Crystal & Space group & Theory & Volume [Å³ per atom] \\
\hline
orthorhombic Ni$_5$RuAl$_6$ & Cmmm & DFT (r2SCAN) & 12.0 \\
Th3In5 & Cmcm & DFT (r2SCAN) & 27.8 \\
orthorhombic Ba$_2$Rh$_3$Bi$_4$ & Fmmm & r2SCAN+rVV10 & 26.9 \\
rhombohedral Zr$_2$V$_3$Ru & R-3m & DFT (r2SCAN) & 16.5 \\
tetragonal Y$_2$TiPd$_3$Ga$_4$ & P-4m2 & DFT (r2SCAN) & 18.6 \\
trigonal SrMg$_2$Au$_2$In & P-3m1 & DFT (r2SCAN) & 23.4 \\
orthorhombic AgScPaS$_4$ & Imma & DFT (r2SCAN) & 24.1 \\
rhombohedral La$_6$CoIr$_2$Pt & R3 & DFT (r2SCAN) & 29.6 \\